Task: estimate the r2SCAN result for mercury incorporated on the copper sublattice in CaCuP (P6_3/mmc) (1/8 substitution).
Answer: density of states within about 0.4 eV of the Fermi level 0.272 states/eV per atom

Q: What does optB88-vdW give for a neutral germanium vacancy in MoGeSi (I4mm) (27-atom supercell)?
A: The density of states within about 0.4 eV of the Fermi level is 0.407 states/eV per atom.

Q: What does PBE give for Si3C (P-4m2)?
A: The density of states within about 0.4 eV of the Fermi level is 0.121 states/eV per atom.

Task: estimate the LDA result for CaRuO3 (I4/mcm).
Answer: density of states within about 0.4 eV of the Fermi level 0.702 states/eV per atom, spin polarisation near the Fermi level -7.17 % and largest spin moment on one atom 0.189 μB

Task: estimate the revPBE result for ScRu (R-3m) (ε_biaxial = +2%, strain plane (111)).
Answer: density of states within about 0.4 eV of the Fermi level 0.819 states/eV per atom

Q: What does PBE give for As substituting for Te (next to 3 Ga) in Ge2SbGaTe5 (P3m1) (20% As)?
A: The density of states within about 0.4 eV of the Fermi level is 0.391 states/eV per atom.

Q: What does r2SCAN give for the neutral hydrogen interstitial in ordered NbS0.5Se1.5 (P-6m2) (36-atom supercell) (remark: doubtful)?
A: The density of states within about 0.4 eV of the Fermi level is 0.614 states/eV per atom.

Q: What does PBEsol give for TiWN2 (P-6m2)?
A: The density of states within about 0.4 eV of the Fermi level is 0.233 states/eV per atom.

Q: What does LDA give for As substituting for Si (next to 3 Hf and 6 Rh) in Hf3Rh3Si2Ge (P3) (1 in 6)?
A: The density of states within about 0.4 eV of the Fermi level is 0.576 states/eV per atom.

Q: What does r2SCAN give for PdPtSbBi (P3m1)?
A: The density of states within about 0.4 eV of the Fermi level is 0.523 states/eV per atom.

Q: What does LDA give for RuTi (R-3m)?
A: The density of states within about 0.4 eV of the Fermi level is 0.293 states/eV per atom.

Task: estimate the PBE result for a substitutional lithium impurity in bcc iron (dopant: Li, 6.25%).
Answer: density of states within about 0.4 eV of the Fermi level 0.979 states/eV per atom, spin polarisation near the Fermi level 9.76 %, net spin moment of the cell 33.15 μB and largest spin moment on one atom 2.337 μB

Q: What does PBEsol give for rhenium incorporated on the molybdenum sublattice in cubic Laves phase HfMo2 (1/16 substitution)?
A: The density of states within about 0.4 eV of the Fermi level is 0.564 states/eV per atom.

Task: estimate the r2SCAN+D3(BJ) result for phosphorus incorporated on the sulfur sublattice (next to 3 W) in TaWS2Se2 (P3m1) (dopant: P, 25%).
Answer: density of states within about 0.4 eV of the Fermi level 0.231 states/eV per atom

Q: What does PBE give for BeNi (P4/mmm) (ε_biaxial = -0.8%, strain plane (001)) (remark: doubtful)?
A: The density of states within about 0.4 eV of the Fermi level is 0.377 states/eV per atom.

Q: What does PBEsol give for Hf3CN2 (P6322)?
A: The density of states within about 0.4 eV of the Fermi level is 0.274 states/eV per atom, the shear modulus (Hill average) is 172.2 GPa, the Young's modulus (Hill average) is 426.5 GPa, the elastic constant C11 is 526.0 GPa, the elastic constant C12 is 161.8 GPa and the elastic constant C13 is 118.0 GPa.

Task: estimate the GFN1-xTB (tight binding) result for tellurium incorporated on the sulfur sublattice (site 2 of 3) in NbMoS3Se (P3m1) (1/12 substitution).
Answer: density of states within about 0.4 eV of the Fermi level 0.559 states/eV per atom

Task: estimate the PBEsol result for ordered Sn0.4Ge0.2Si0.4 (Imm2).
Answer: density of states within about 0.4 eV of the Fermi level 0.131 states/eV per atom, shear modulus (Hill average) 34.36 GPa, Young's modulus (Hill average) 86.83 GPa, Poisson's ratio (Hill average) 0.263 and Vickers hardness (empirical estimate) 5.189 GPa

Q: What does PBE give for niobium incorporated on the tantalum sublattice in TiTaSi4 (F222) (dopant: Nb, 16.7%)?
A: The density of states within about 0.4 eV of the Fermi level is 0.283 states/eV per atom.

Task: estimate the PBEsol result for RuCo2AgAl4 (R-3m).
Answer: density of states within about 0.4 eV of the Fermi level 0.506 states/eV per atom, spin polarisation near the Fermi level -7.99 % and largest spin moment on one atom 0.472 μB

Task: estimate the LDA result for a neutral Ti vacancy (next to 12 Co and 4 Ti) in Ti3NbCo8 (P-4m2) (24-atom cell).
Answer: density of states within about 0.4 eV of the Fermi level 1.406 states/eV per atom

Q: What does PBE give for WTi4C5 (R-3m)?
A: The density of states within about 0.4 eV of the Fermi level is 0.258 states/eV per atom.

Q: What does PBE give for an isolated sheet of WVS4?
A: The density of states within about 0.4 eV of the Fermi level is 0.459 states/eV per atom.

Task: estimate the PBE result for manganese incorporated on the nickel sublattice (site 1 of 2) in CoNi3Si8 (Cmmm) (1/6 substitution).
Answer: density of states within about 0.4 eV of the Fermi level 0.253 states/eV per atom

Q: What does PBEsol give for a neutral nitrogen vacancy (next to 2 Nb and 4 Ti) in TiNbCN (I-4m2) (32-atom supercell)?
A: The density of states within about 0.4 eV of the Fermi level is 0.357 states/eV per atom.

Task: estimate the RPBE result for ordered Sn0.5Ge0.5C (P2_1/m).
Answer: density of states within about 0.4 eV of the Fermi level 0.063 states/eV per atom

Task: estimate the PBE result for a neutral titanium-on-molybdenum antisite in TiMoN2 (P-3m1) (36-atom simulation cell, +0.5% equibiaxial strain parallel to (0001)).
Answer: density of states within about 0.4 eV of the Fermi level 0.436 states/eV per atom

Q: What does optB88-vdW give for PtPdGe2 (P2_1)?
A: The density of states within about 0.4 eV of the Fermi level is 0.315 states/eV per atom.

Q: What does LDA give for a neutral zirconium vacancy in ordered Zr0.5Ti0.5Si (P2_1/m) (32-atom supercell)?
A: The density of states within about 0.4 eV of the Fermi level is 0.454 states/eV per atom.

Task: estimate the PBE+rVV10L result for a neutral zirconium-on-strontium antisite in SrZrAs2 (R-3m) (28-atom supercell).
Answer: density of states within about 0.4 eV of the Fermi level 0.251 states/eV per atom

Task: estimate the PBE result for indium incorporated on the aluminum sublattice (site 3 of 5) in ordered W0.5Mo0.5Al5 (P312) (1/30 substitution).
Answer: density of states within about 0.4 eV of the Fermi level 0.195 states/eV per atom

Task: estimate the r2SCAN result for a neutral silicon vacancy (next to 6 Ni and 3 Pd) in PdNiSi (P31m) (27-atom supercell).
Answer: density of states within about 0.4 eV of the Fermi level 0.434 states/eV per atom